Within optB86b-vdW, NbSeS (R3m, no. 160) is found to have a ΔE_f of -1.00 eV/atom.
UB9 (R-3m, no. 166) was studied in DFT-PBE, where its ΔE_f equals -0.27 eV/atom.
LuBrF2 (Cmcm, no. 63) was studied in HSE06+D3, where its ΔE_f equals -3.40 eV/atom.
PbHg3Te4 (I-42m) was studied in r²SCAN+rVV10, where its ΔE_f equals -0.13 eV/atom.
NdRu2P2 (I4/mmm, no. 139) was studied in DFT-r2SCAN, where its ΔE_f equals -1.12 eV/atom.
Within DFT-r2SCAN, ThCoAl (Pnma, no. 62) (no spin) is found to have a ΔE_f of -0.38 eV/atom.
Within r²SCAN+rVV10, K3Cu3Sb2 (R-3m, no. 166) is found to have a ΔE_f of -0.27 eV/atom.
Cs2Pt3S4 (Fmmm, no. 69) was studied in DFT-HSE06, where its ΔE_f equals -0.92 eV/atom.
cadmium metagermanate (C2/c, no. 15) was studied in DFT-r2SCAN, where its ΔE_f equals -1.64 eV/atom.
Li4AuCl5 (C2/m, no. 12) was studied in r²SCANh, where its ΔE_f equals -1.73 eV/atom.
TaBeBC (P-3m1, no. 164) was studied in DFT-PBE, where its ΔE_f equals -0.51 eV/atom.
V3AuN (Pm-3m, no. 221) was studied in DFT-PBEsol, where its ΔE_f equals -0.70 eV/atom.
Ca3Al4B12 (I4/mmm, no. 139) was studied in DFT-r2SCAN, where its ΔE_f equals -0.39 eV/atom.
Within DFT-r2SCAN, AgMnSi2O6 (C2/c) is found to have a ΔE_f of -2.31 eV/atom.
K2CrSe2 (Cmcm) was studied in DFT-PBE, where its ΔE_f equals -0.80 eV/atom.
InSiI5 (P2_1/m, no. 11) was studied in r²SCAN+rVV10, where its ΔE_f equals -0.45 eV/atom.
Experiment gives GaPO4 (trigonal, P3121) a formation enthalpy of -1413 kJ/mol. gallium phosphate (C2, no. 5) was studied in DFT-PBE, where its ΔE_f equals -1.98 eV/atom.
Cs2HgCdF6 (Fm-3m, no. 225) was studied in r²SCAN+rVV10, where its ΔE_f equals -2.51 eV/atom.
Within r²SCAN+rVV10, K3N2F9 (R32, no. 155) is found to have a ΔE_f of -1.48 eV/atom.
Tm2S3 (P-1) was studied in DFT-r2SCAN, where its ΔE_f equals -2.37 eV/atom.
Within DFT-r2SCAN, EuFe4Al8 (I4/mmm, no. 139) is found to have a ΔE_f of -0.32 eV/atom.
Within DFT-r2SCAN, MnZn2 (Fd-3m, no. 227) is found to have a ΔE_f of -0.10 eV/atom.
NaTiCl4 (Cmcm, no. 63) was studied in r²SCAN+rVV10, where its ΔE_f equals -1.96 eV/atom.
FeTiGeO5 (Cc, no. 9) was studied in r²SCAN+U, where its ΔE_f equals -2.31 eV/atom.
Within DFT-PBE, Ni2Mn3O8 (C2/m) is found to have a ΔE_f of -1.38 eV/atom.
CrFeAl2 (Fm-3m, no. 225) was studied in DFT-r2SCAN, where its ΔE_f equals -0.19 eV/atom.
thallium bismuth selenide (R-3m, no. 166) was studied in DFT-r2SCAN, where its ΔE_f equals -0.51 eV/atom.
Within DFT-PBEsol, ZrHgZn (P6_3mc, no. 186) is found to have a ΔE_f of -0.29 eV/atom.
Within DFT-r2SCAN, LaO2 (C2/m, no. 12) is found to have a ΔE_f of -3.01 eV/atom.
Zr3Rh4Sn2 (P-62m, no. 189) was studied in DFT-r2SCAN, where its ΔE_f equals -0.70 eV/atom.
Within DFT-r2SCAN, BaCoRuH6 (Cc, no. 9) is found to have a ΔE_f of -0.25 eV/atom.
Within DFT-r2SCAN, Al5C3N (R-3m, no. 166) (no spin) is found to have a ΔE_f of -0.47 eV/atom.